Calculated properties

NbRuIn$_2$Sn$_3$ (Cmce)
functional: r2SCAN meta-GGA
cell volume per atom: 23 Å^3/atom

Cd2AlAsS2 (R3m)
functional: r2SCAN+rVV10
cell volume per atom: 25 Å^3/atom

Ni$_3$O$_4$ (Cmmm)
functional: r2SCAN meta-GGA
cell volume per atom: 10 Å^3/atom

WCu (P4/nmm)
functional: r2SCAN meta-GGA
cell volume per atom: 14 Å^3/atom

FeSc$_2$TaS$_6$ (P$\bar{3}$1m)
functional: r2SCAN+rVV10
cell volume per atom: 19 Å^3/atom

Pb4OS3 (Pm-3m)
functional: r2SCAN+rVV10
cell volume per atom: 24 Å^3/atom

Hf$_2$Mn$_2$Fe$_2$Si$_5$ (Ibam)
functional: r2SCAN meta-GGA
cell volume per atom: 14 Å^3/atom

NiCO3·5H2O (P-1)
functional: r2SCAN+rVV10
cell volume per atom: 8 Å^3/atom

MnHf(BO$_3$)$_2$ (R$\bar{3}$)
functional: r2SCAN+U
cell volume per atom: 10 Å^3/atom

Co12Rh3Pt (Im-3m)
functional: r2SCAN meta-GGA
cell volume per atom: 12 Å^3/atom

Sr2MoOS3 (P-1)
functional: r2SCAN meta-GGA
cell volume per atom: 22 Å^3/atom

Ga2CrO5 (C2/m)
functional: r2SCAN+U
cell volume per atom: 12 Å^3/atom

CoSnF$_7$ (P$\bar{1}$)
functional: r2SCAN+U+rVV10
cell volume per atom: 13 Å^3/atom

Fe$_{14}$O$_{21}$·2H$_2$O (C2)
functional: r2SCAN+U+rVV10
cell volume per atom: 10 Å^3/atom

Bi$_2$IrO$_7$ (C2/c)
functional: r2SCAN+rVV10
cell volume per atom: 12 Å^3/atom

In$_2$V$_2$Te$_5$ (P6$_3$/mmc)
functional: r2SCAN+rVV10
cell volume per atom: 27 Å^3/atom

LaRu$_3$V$_2$O$_{14}$ (C2)
functional: r2SCAN+U
cell volume per atom: 13 Å^3/atom

MgAg$_4$Bi$_2$ (C2/m)
functional: r2SCAN+rVV10
cell volume per atom: 23 Å^3/atom

BiIn$_3$Te$_6$ (P$\bar{1}$)
functional: r2SCAN meta-GGA
cell volume per atom: 39 Å^3/atom

SrW$_4$Ge (Pmma)
functional: r2SCAN meta-GGA
cell volume per atom: 21 Å^3/atom

CaPm2TlN (P4/mmm)
functional: r2SCAN+rVV10
cell volume per atom: 24 Å^3/atom

K$_8$Os$_3$TaNb$_4$O$_{24}$ (P4/mmm)
functional: r2SCAN meta-GGA
cell volume per atom: 12 Å^3/atom

(CH$_3$Cl)$_2$(Cl$_2$) (P2$_1$/c)
functional: rev-vdW-DF2
cell volume per atom: 16 Å^3/atom

Y$_2$Mo$_3$N$_6$ (P6$_3$/mcm)
functional: r2SCAN meta-GGA
cell volume per atom: 12 Å^3/atom